formula, theory, remark, result
I4/mmm WSi2(001) on Pm-3m LaAlO3(110), r2SCAN+rVV10 with HSE06 band edges, this method failed a lab check: a barrier's change between two metals on one substrate, electron barrier 0.696 eV; hole barrier 4.17 eV
HoTe(100) on rhombohedral GeTe(11-20), r2SCAN+rVV10, this method failed a lab check: work of separation, work of separation 0.623 J/m²
"HoHg(110)/Ba2OTe(001) stack, lattice match 2", r2SCAN+rVV10 with HSE06 band edges, this method failed a lab check: a barrier's change between two metals on one substrate; 4f levels left out, electron barrier 0.270 eV; hole barrier 2.15 eV
BaW/a-Al2O3 stack, r2SCAN with HSE06 band edges, a learned potential made the glass; doubtful, hole barrier 5.04 eV